Computed values

Compound	System	Method	Remark	log10 of the relative uptake rate on Ru(0001) versus SiOCH at 150 °C	log10 of the relative uptake rate on Ru(0001) versus SiOCH at 250 °C
bare Ru(0001) versus methylated amorphous SiO<sub>2</sub> (SiOCH model) with 2.8 Si-CH<sub>3</sub> per nm² and 1.4 OH per nm²	initial uptake of (1,3-cyclohexadiene)(p-cymene)ruthenium after the inhibitor acetic acid (100 Pa; a full layer wherever it stays), precursor supplied at 10 Pa	transition-state theory on r2SCAN+rVV10 (no better than guessing on published processes)	this method missed its lab check on sticking probabilities; first steps on ideal surfaces, not a film's selectivity; one patch of a glass that a learned potential made; the slab may have a lower form; this approach missed its lab check on selectivity; uptake on Ru(0001) is rough; uptake on SiOCH is rough	-17.1	-13.0